Calculated properties

According to r2SCAN+rVV10, ZnHg5SeTe5 in #1 has a calculated HOMO-LUMO gap of 0.000 eV.
At the PBEsol+U level, NpNa4O5 in #87 shows a calculated HOMO-LUMO gap of 2.685 eV.
At the HISS level, the point defect P_Se in Hf2N2Se in #71 (1/5 substitution) shows a calculated HOMO-LUMO gap of 1.673 eV, a total spin moment per cell of 1 μB and a maximum site-projected spin moment of 0.586 μB.
According to PBEsol+D3, the point defect C_N (site 2 of 5) in Ga3In3N5As in #156 (1/20 substitution) has a calculated HOMO-LUMO gap of 0.000 eV.